Calculated properties

When Pt5HgP (P4/mmm) is calculated with PBEsol with spin–orbit coupling, the bulk resistivity at room temperature is 22.0 uOhm cm. When La5P4S (Immm) is calculated with r2SCAN, the bulk resistivity at room temperature is 26.0 uOhm cm.